Simulation summary

When CuCrTiS4 [P2] is calculated with DFT (r2SCAN), the 3d orbital population per Cu atom (occupied states) is 9.7, the copper 3d band centre (filled states only, valence band top at zero) is -2.21 eV, the 3d orbital population per Cr atom (occupied states) is 4.8, the chromium 3d band centre (filled states only, valence band top at zero) is -2.66 eV, the 3d orbital population per Ti atom (occupied states) is 2.6 and the titanium 3d band centre (filled states only, valence band top at zero) is -3.50 eV.
When NiCu5Al2 [P4/mmm] is calculated with DFT (r2SCAN), the 3d orbital population per Ni atom (occupied states) is 9.0, the band center ε_3d − EF of occupied Ni states is -1.69 eV, the 3d orbital population per Cu atom (occupied states) is 9.7, the band center ε_3d − EF of occupied Cu states is -3.46 eV, the 3p orbital population per Al atom (occupied states) is 2.7 and the band center ε_3p − EF of occupied Al states is -4.14 eV.
When Cs3TlGe2O7 [C2/c] is calculated with DFT (r2SCAN), the 4s orbital population per Ge atom (occupied states) is 0.6, the germanium 4s band centre (filled states only, valence band top at zero) is -6.63 eV, the 4p orbital population per Ge atom (occupied states) is 1.0, the germanium 4p band centre (filled states only, valence band top at zero) is -3.55 eV, the 2p orbital population per O atom (occupied states) is 5.1 and the oxygen 2p band centre (filled states only, valence band top at zero) is -1.79 eV.
We ran r²SCAN+rVV10 on Tl2GaCl3 [Immm] and found that its 3p orbital population per Cl atom (occupied states) is 5.4 and its chlorine 3p band centre (filled states only, valence band top at zero) is -2.74 eV.
When Zn2TiO4 [C2/m] is calculated with DFT (r2SCAN), the 3d orbital population per Zn atom (occupied states) is 9.9, the zinc 3d band centre (filled states only, valence band top at zero) is -4.64 eV, the 3d orbital population per Ti atom (occupied states) is 1.9, the titanium 3d band centre (filled states only, valence band top at zero) is -3.37 eV, the 2p orbital population per O atom (occupied states) is 5.2 and the oxygen 2p band centre (filled states only, valence band top at zero) is -2.73 eV.
We ran DFT (r2SCAN) on TiMn2Ga4 [I4/mmm] and found that its 3d orbital population per Ti atom (occupied states) is 3.0, its band center ε_3d − EF of occupied Ti states is -1.43 eV, its 3d orbital population per Mn atom (occupied states) is 5.8, its band center ε_3d − EF of occupied Mn states is -2.50 eV, its 4s orbital population per Ga atom (occupied states) is 1.1 and its band center ε_4s − EF of occupied Ga states is -7.41 eV.
We ran r²SCAN+rVV10 on KTbGeS4 [P2_1] and found that its 3p orbital population per S atom (occupied states) is 4.7 and its sulfur 3p band centre (filled states only, valence band top at zero) is -1.81 eV.
We ran DFT (r2SCAN) on Sr2InGaS5 [Cmc2_1] and found that its 5s orbital population per In atom (occupied states) is 0.9, its indium 5s band centre (filled states only, valence band top at zero) is -5.60 eV, its 5p orbital population per In atom (occupied states) is 1.6, its 4s orbital population per Ga atom (occupied states) is 1.0, its gallium 4s band centre (filled states only, valence band top at zero) is -7.19 eV and its 4p orbital population per Ga atom (occupied states) is 1.7.
We ran DFT (r2SCAN) on CaGa2O4 [Pna2_1] and found that its 4s orbital population per Ga atom (occupied states) is 0.5, its gallium 4s band centre (filled states only, valence band top at zero) is -4.90 eV, its 4p orbital population per Ga atom (occupied states) is 0.8, its gallium 4p band centre (filled states only, valence band top at zero) is -2.84 eV, its 2p orbital population per O atom (occupied states) is 5.1 and its oxygen 2p band centre (filled states only, valence band top at zero) is -1.62 eV.
We ran DFT (r2SCAN) on ThCoSiC [P4/nmm] and found that its 6d orbital population per Th atom (occupied states) is 2.4, its 5f orbital population per Th atom (occupied states) is 0.6, its band center ε_5f − EF of occupied Th states is -2.03 eV, its 3d orbital population per Co atom (occupied states) is 8.0, its band center ε_3d − EF of occupied Co states is -1.98 eV and its 3p orbital population per Si atom (occupied states) is 2.7.
When Ca2Pd2GaAl [Ibam] is calculated with DFT (r2SCAN), the 3p orbital population per Al atom (occupied states) is 2.3 and the band center ε_3p − EF of occupied Al states is -3.12 eV.
We ran DFT (r2SCAN) on RbPaV2O8 [P-3m1] and found that its 3d orbital population per V atom (occupied states) is 2.9, its vanadium 3d band centre (filled states only, valence band top at zero) is -2.63 eV, its 2p orbital population per O atom (occupied states) is 4.7 and its oxygen 2p band centre (filled states only, valence band top at zero) is -1.70 eV.
We ran DFT (r2SCAN) on Ni2As3 [R-3c] and found that its 3d orbital population per Ni atom (occupied states) is 8.8, its band center ε_3d − EF of occupied Ni states is -2.75 eV, its 4s orbital population per As atom (occupied states) is 1.8, its band center ε_4s − EF of occupied As states is -11.32 eV, its 4p orbital population per As atom (occupied states) is 3.5 and its band center ε_4p − EF of occupied As states is -3.87 eV.
We ran DFT (r2SCAN) on Ta3Ga2C [P4132] and found that its 2p orbital population per C atom (occupied states) is 3.3 and its band center ε_2p − EF of occupied C states is -4.67 eV.
We ran DFT (r2SCAN) on Hf2Zr4Ga3C3 [C2/c] and found that its 5d orbital population per Hf atom (occupied states) is 2.9, its 4d orbital population per Zr atom (occupied states) is 2.9, its band center ε_4d − EF of occupied Zr states is -2.43 eV, its 4s orbital population per Ga atom (occupied states) is 1.2, its band center ε_4s − EF of occupied Ga states is -5.74 eV and its 4p orbital population per Ga atom (occupied states) is 2.2.
When Gd4RhCd [F-43m] is calculated with DFT (r2SCAN), the 5d orbital population per Gd atom (occupied states) is 2.2, the band center ε_5d − EF of occupied Gd states is -1.51 eV, the 4f orbital population per Gd atom (occupied states) is 7.0, the band center ε_4f − EF of occupied Gd states is -5.45 eV, the 4d orbital population per Rh atom (occupied states) is 8.4 and the band center ε_4d − EF of occupied Rh states is -2.70 eV.